Simulation summary

The recoil ejection of Cl from the surface of Cl-modified Si(100) (10.2 Cl atoms/nm² added to the clean p(2×2) buckled-dimer surface) (outward normal impulse on an outermost chlorine atom bound to 1 surface silicon atom, 1.18 nm² simulation cell at 0 K) was studied in r²SCAN (remark: on a coarse k-mesh that may miss the band edges), where its calculated VBM–CBM gap of the slab before the recoil kick equals 1.76 eV.